Computed values

When the surface step MoI₄* + SiH₃* → MoI₃* + SiH₃I* on the silicon-terminated (110) face of Mo₅Si₃ is calculated with RPBE//rev-vdW-DF2 (remark: this method puts whole depositions too far uphill), the reaction energy with each species adsorbed separately is -1.07 eV.
We ran HSE06 on r²SCAN geometries on an O atom (bonded to 4 Zn; 3.47 Å from the defect) at interstitial H (charge -1; as a hydroxyl; nearest metals Zn at 2.3 Å, Zn at 2.3 Å, Zn at 2.4 Å, Zn at 2.4 Å and Zn at 2.5 Å) in gallium zinc oxide (amorphous, 1 Ga per 5 Zn) (remark: such values missed their lab check; a learned potential made the glass; it may ionize in a larger cell; metals trap two of the electrons, and in HSE06 such forms are almost never as stable as charge +1; includes a lasting rearrangement of the glass) and found that its oxygen-17 quadrupolar coupling C_Q is 2.98 MHz.
We ran PBEsol with a finer k-mesh on r²SCAN+rVV10 geometries on a shorted capacitor of wurtzite Al0.67Sc0.33N (0001) between Mo(110) electrodes (8 cation planes thick, ordered alloy with zigzag chains of the rarer cation, bcc Mo strained to fit the film, abrupt single-domain model, polarized from bottom to top, with one N moved from the film's outermost layer into the electrode at the bottom interface, one per 83 Å², neutral cell) (remark: not checked against measurements; includes a change in the film far from the defect; includes a slide or shear of the stack) and found that its energy to transfer that N atom into the electrode is 1.13 eV.
We ran HSE06 on r²SCAN geometries on a Ga atom (bonded to 4 O; 3.30 Å from the defect) at interstitial H (charge +1; as a hydroxyl; nearest metals Ga at 2.4 Å, Zn at 2.5 Å, Ga at 3.1 Å, Ga at 3.2 Å and Ga at 3.3 Å) in amorphous In-Ga-Zn-O (In:Ga:Zn = 1:4:1) (remark: such values missed their lab check; a learned potential made the glass; includes a lasting rearrangement of the glass) and found that its nuclear quadrupole coupling constant C_Q of ⁷¹Ga is 21.1 MHz.
We ran r²SCAN molecular dynamics on one impact of a neutral 50 eV Ar atom on amorphous SiO₂ with surface densities of 2.1 OSi(CH3)3 per nm² and 2.1 OH per nm² (incident along the normal, aimed at a point 0.1 Å from the highest Si atom, on a line that passes 1.55 Å from H 1.8 Å above the top and 1.67 Å from H 1.9 Å above the top, slab at 0 K) (remark: not checked against measurements; one trajectory, not a mean; a learned potential made the glass) and found that its angle of reflection θr of Ar relative to the normal is 36 degrees and its scattering angle θ of reflected argon (from the direction of incidence) is 144 degrees.
We ran rev-vdW-DF2 on the reaction Cu(P(CH3)3)(acac)* → Cu(CH3C(O)CHC(CH2)O)(P(CH3)3)* + H* on Al-terminated θ-CuAl2(001) precovered with 21.9 Cu per nm² (1.83 nm² cell, acac: acetylacetonate) (remark: this method missed its lab check on clean surfaces' barriers; the surface itself rearranges; a bond is so stretched that an adsorbate may be little more than its pieces; the layer rearranges into a lower form than its reference; an adsorbed state may be short-lived; it may split as it lands; counts from the reactant's rearranged layer; the top may be too high, as its layer is in a higher form than the reactant's; the layer is metastable) and found that its barrier height from the adsorbed reactant to the transition state is 1.06 eV.
When the band of the Ge-Si stretch of SiH2 bonded to Cl and Ge (mixed with the motion of the slab's own bonds; one mode per cell) at the reacting site after the step SiH3Cl(g) → SiH2Cl* + H* (at the two atoms of one dimer (bare Si and bare Ge)) on clean Si(001)-2×1 (2.4 nm² cell) is calculated with r²SCAN+rVV10 (remark: the product may have lower forms), the harmonic frequency ω is 357 1/cm and the harmonic frequency with H replaced by D is 341 1/cm.
When initially clean anatase TiO₂(001) after adsorption of 7.0 HCl/nm² (1.28 nm² cell) is calculated with r²SCAN+rVV10 (remark: a rebuilt layer, which a real surface needn't reach; the starting surface has a lower form), the mean Bader charge before the modification, lifted surface O bonded to 2 H of the added atoms is -1.10 e, the Bader charge after modification (mean), lifted surface O bonded to 2 added H is -1.23 e, the average pre-modification O–Ti bond distance over the unbroken backbonds of lifted surface O coordinated to 2 added H is 1.742 Å and the d_avg of uncleaved oxygen–titanium back bonds once the surface is modified (lifted surface O carrying 2 added H) is 2.087 Å.
When the vacancy–N complex (V(Zn)–N(O)) in ZnO (net spin 2 μB at charge -1 and 1 μB at charge -2) is calculated with HSE (remark: one charge is never the lowest (negative U); such energies were too low in their lab check), the classical (Franck-Condon) emission energy for radiative electron capture at charge -1 is 0.19 eV, the vertical excitation energy from the defect level to the CBM, initial charge state -2 is 1.77 eV, the vertical photoluminescence energy for hole capture at charge -2 is 0.78 eV and the optical ionization energy (vertical) for hole detrapping from charge -1 is 2.35 eV.
When a surface Pd atom (bonded to H and 9 Pd, and to Cl of the adsorbate; 0.1 Å above the adsorbate-free surface's top heavy atom) beside reacted HCl (split into Cl (on Pd) and H (on Pd)) on bare Pd(111) slab (coverage 0.95 per nm²) is calculated with RPBE ΔSCF on r²SCAN+rVV10 geometries (remark: other products may be lower), the Pd 3d5/2 binding energy (referenced to the Fermi level, calibrated to one measured line) is 335.09 eV and the Pd 3d5/2 BE shift from the substrate signal is 0.00 eV.
We ran LDA on r²SCAN+rVV10 geometries on an unsupported MgO(100) film (NaCl structure, Fm-3m, 7 cation layers) (3×3 cell, bare, doped with 1 Zn for Mg per 79 Å² cell, dopants in the outermost cation layer) (remark: the same calculation in r2SCAN+rVV10 missed its lab check) and found that its segregation energy relative to the film centre, negative if favourable is -0.159 eV per Zn.
We ran PBEsol on r²SCAN geometries on an extra Ge atom in OSG (SiCOH) with a CH3:Si ratio of 1:3 (Fermi level at mid-gap) (remark: not checked against measurements; the glass is a bond-switching model; a higher charge may be more stable; no lower charge was tried) and found that its lowest-energy charge state is 0.00 e.
We ran RPBE//rev-vdW-DF2 on TaI adsorbed on Si-terminated TaSi2(10-12) precovered with 15.7 Si per nm² (1.53 nm² cell) (remark: the same calculation in rev-vdW-DF2 missed its lab check on clean surfaces; the surface itself rearranges; the layer rearranges into a lower form than its reference; the layer is metastable) and found that its energy of formation from Ta(s), HI(g) and H₂(g) is -1.78 eV and its change in adsorbate binding energy from the clean surface (positive = weakened, negative = strengthened) is -0.16 eV.
We ran rev-vdW-DF2 on the band of the Ga-O stretch of O bonded to two Ga and two Zn (one mode per cell) at the reacting site before the step O-H* + O-ZnEt* → (O)2Zn* + C2H6 (earlier: ZnEt2 binds at O-H and loses Et as C2H6) on amorphous InGaZnO4 with 6.9 OH per nm² (1.2 nm² cell) (remark: not checked against measurements; one small patch, and a learned potential made the glass; less sure, as it couples to atoms that were held) and found that its IR intensity per cell with the field normal to the surface is 14 km/mol.
When an In atom (bonded to 5 O; 3.41 Å from the defect) at interstitial H (charge -1; as a hydroxyl; nearest metals Ga at 2.3 Å, In at 2.4 Å, Ga at 2.6 Å, In at 2.6 Å and In at 3.4 Å) in indium gallium oxide (amorphous, 3 In per 1 Ga) is calculated with LAK on r²SCAN geometries (remark: such values missed their lab check, which had only other elements; a learned potential made the glass; it may ionize in a larger cell; metals trap two of the electrons, and in HSE06 such forms are almost never as stable as charge +1), the ¹¹⁵In NQCC (C_Q) is -288 MHz.
When the reaction PH2* → PH* + H* (decomposition of an adsorbed fragment; the group's H moves to a surface C atom that is bonded to its site) at two bonded surface atoms (C-PH2 and bare C) on diamond(110) otherwise covered with H (1.07 nm² cell) is calculated with transition-state theory on HSE06-D3(BJ)//r²SCAN+rVV10 with a CCSD(T) cluster correction (remark: r2SCAN+rVV10 missed its lab check on barriers), the log10 of the first-order rate constant for barrier crossing in 1/s at 700 °C is 9.1, the log10 of the first-order rate constant for barrier crossing in 1/s at 900 °C is 9.8 and the log10 of the first-order rate constant for barrier crossing in 1/s at 1100 °C is 10.3.